DFT results

Task: estimate the r²SCAN+rVV10 result for a substitutional Pt impurity at the Ir site (next to 6 Ir, 2 Ru and 5 Si) in Ir3RuSi2 in No. 26 (1 in 12).
Answer: D(E) averaged from about 0.4 eV below to about 0.4 eV above E_F 0.456 states/eV per atom

Task: estimate the PBEsol result for a substitutional Pd impurity at the Fe site in L12 Fe3Pt (1 in 24).
Answer: D(E) averaged from about 0.4 eV below to about 0.4 eV above E_F 1.203 states/eV per atom, spin polarization P close to the Fermi level -29.73 % and largest local spin magnetic moment μ_spin 2.692 Bohr magnetons

Task: estimate the HSE06 result for Ga6P5As in P31m.
Answer: length of lattice vector a 6.717 Å, unit-cell edge length c 6.387 Å, ρ 4.313 g/cm³, average nearest-neighbor distance ⟨d_NN⟩ 2.372 Å and shortest interatomic distance 2.357 Å

Task: estimate the TM result for a neutral vacancy on the Pd sublattice (9-fold site) in Al6CaPd4 in No. 187 (33-atom cell, from the pure elements) (remark: doubtful: it includes the strain energy of another functional's geometry).
Answer: E_form 2.39 eV